Simulation summary

Within DFT-HSE06, the (001) surface of SnGe (Pmma) (18.5 Å film, hydrogen-capped) (remark: doubtful: it includes the strain energy of another functional's geometry) is found to have a γ (relative to bulk and molecular H₂) of 0.812 J/m2.
Within DFT-r2SCAN, the (001) surface of SnGe2 (C2/m) (8.2 Å film, hydrogen-capped) is found to have a γ (relative to bulk and molecular H₂) of 0.345 J/m2.
The (010) surface of SnGe3 (Imm2) (13.7 Å film, hydrogen-capped) was studied in PET-MAD-S 1.6 (machine-learned potential), where its γ (relative to bulk and molecular H₂) equals 0.369 J/m2.
Within DFT-PBEsol, a (100)-oriented Ge surface (P4₃2₁2) (8.9 Å thick hydrogen-passivated film) is found to have a γ (relative to bulk and molecular H₂) of 0.480 J/m2.
a (10-10)-oriented ordered Si₀.₅Sn₀.₅ surface (P-3m1) (14.7 Å thick hydrogen-passivated film) was studied in DFT-r2SCAN, where its γ (relative to bulk and molecular H₂) equals 0.282 J/m2.
Within DFT-HSE06, a (010)-oriented ordered Sn₀.₂₅Si₀.₂₅Ge₀.₅ surface (Pmc2₁) (14.2 Å thick hydrogen-passivated film) (remark: doubtful: it includes the strain energy of another functional's geometry) is found to have a γ (relative to bulk and molecular H₂) of 0.340 J/m2.
Within PET-OMAD-S (machine-learned potential), a (001)-oriented Si surface (P2₁/m) (15.7 Å thick hydrogen-passivated film) is found to have a γ (relative to bulk and molecular H₂) of 0.108 J/m2.
Within r2SCAN+rVV10, a (100)-oriented Sn₂Si₅ surface (C2/m) (16.4 Å thick hydrogen-passivated film) is found to have a γ (relative to bulk and molecular H₂) of 0.502 J/m2.
Within DFT-r2SCAN, a (10-10)-oriented Ge₅Si surface (P-62m) (11.9 Å thick hydrogen-passivated film) is found to have a γ (relative to bulk and molecular H₂) of 0.342 J/m2.
a (101)-oriented ordered Ge₀.₂Si₀.₈ surface (I4₁/amd) (11.5 Å thick hydrogen-passivated film) was studied in DFT-r2SCAN, where its γ (relative to bulk and molecular H₂) equals 0.177 J/m2.
Within DFT-r2SCAN, a (100)-oriented Sn₃Ge₂Si surface (I-4m2) (4.3 Å thick hydrogen-passivated film) is found to have a γ (relative to bulk and molecular H₂) of 0.373 J/m2.
The (110) surface of Ge2Si3 (C2/c) (9.4 Å film, hydrogen-capped) was studied in LAK (remark: doubtful: it includes the strain energy of another functional's geometry), where its γ (relative to bulk and molecular H₂) equals 0.194 J/m2.
The (001) surface of Ge2Si (P2/m) (9.7 Å film, hydrogen-capped) was studied in vdW-DF3-opt2 (remark: doubtful: it includes the strain energy of another functional's geometry), where its γ (relative to bulk and molecular H₂) equals 0.397 J/m2.
Within DFT (LDA), the (010) surface of Si2GeSn (Fmm2) (19.4 Å film, hydrogen-capped) (remark: doubtful: it includes the strain energy of another functional's geometry) is found to have a γ (relative to bulk and molecular H₂) of 0.204 J/m2.
Within PET-OMat-S (machine-learned potential), a (010)-oriented Sn₃GeSi₂ surface (Cm) (6.4 Å thick hydrogen-passivated film) is found to have a γ (relative to bulk and molecular H₂) of 0.202 J/m2.
Within DFT (LDA), a (010)-oriented ordered Ge₀.₇₅Si₀.₂₅ surface (P2₁/m) (11.8 Å thick hydrogen-passivated film) (remark: doubtful: it includes the strain energy of another functional's geometry) is found to have a γ (relative to bulk and molecular H₂) of 0.260 J/m2.
Within DFT-HSE06, a (100)-oriented SnGe₄C surface (I-4m2) (5.7 Å thick hydrogen-passivated film) (remark: doubtful: it includes the strain energy of another functional's geometry) is found to have a γ (relative to bulk and molecular H₂) of -0.223 J/m2.
a (10-10)-oriented ordered Sn₀.₅Ge₀.₂₅Si₀.₂₅ surface (P-3m1) (14.6 Å thick hydrogen-passivated film) was studied in MACE-MPA-0 (machine-learned potential), where its γ (relative to bulk and molecular H₂) equals 0.071 J/m2.
a (100)-oriented SnGeSi₄ surface (I-4m2) (8.0 Å thick hydrogen-passivated film) was studied in DFT-PBEsol, where its γ (relative to bulk and molecular H₂) equals 0.209 J/m2.
Within DFT-r2SCAN, a (100)-oriented ordered Sn₀.₄Ge₀.₂Si₀.₄ surface (C2/m) (10.4 Å thick hydrogen-passivated film) is found to have a γ (relative to bulk and molecular H₂) of 0.331 J/m2.
The (100) surface of Ge3Si2C (I-4m2) (7.4 Å film, hydrogen-capped) was studied in DFT-HSE06 (remark: doubtful: it includes the strain energy of another functional's geometry), where its γ (relative to bulk and molecular H₂) equals -0.306 J/m2.
a (010)-oriented GeSi₅ surface (P2₁/m) (7.7 Å thick hydrogen-passivated film) was studied in DFT (LDA) (remark: doubtful: it includes the strain energy of another functional's geometry), where its γ (relative to bulk and molecular H₂) equals 0.123 J/m2.
The (100) surface of SnGe5 (Cmc21) (12.3 Å film, hydrogen-capped) was studied in TM (remark: doubtful: it includes the strain energy of another functional's geometry), where its γ (relative to bulk and molecular H₂) equals 0.352 J/m2.
a (100)-oriented SnGe₄Si surface (I-4m2) (8.2 Å thick hydrogen-passivated film) was studied in DFT-PBEsol, where its γ (relative to bulk and molecular H₂) equals 0.332 J/m2.
a (010)-oriented ordered Si₀.₅Ge₀.₅ surface (Pnnm) (11.8 Å thick hydrogen-passivated film) was studied in PET-OMat-S (machine-learned potential), where its γ (relative to bulk and molecular H₂) equals 0.169 J/m2.
Within DFT-r2SCAN, a (100)-oriented Si₃Ge₂Sn surface (I-4m2) (4.0 Å thick hydrogen-passivated film) is found to have a γ (relative to bulk and molecular H₂) of 0.231 J/m2.
a (100)-oriented Sn₃Ge₄ surface (C2/m) (14.1 Å thick hydrogen-passivated film) was studied in DFT-HSE06 (remark: doubtful: it includes the strain energy of another functional's geometry), where its γ (relative to bulk and molecular H₂) equals 0.371 J/m2.
The (311) surface of alpha-Sn (Fd-3m) (7.9 Å film, hydrogen-capped) was studied in PET-OMAD-S (machine-learned potential), where its γ (relative to bulk and molecular H₂) equals 0.591 J/m2.
Within r2SCAN+rVV10, a (100)-oriented GeSi₂ surface (P2₁/m) (11.0 Å thick hydrogen-passivated film) is found to have a γ (relative to bulk and molecular H₂) of 0.752 J/m2.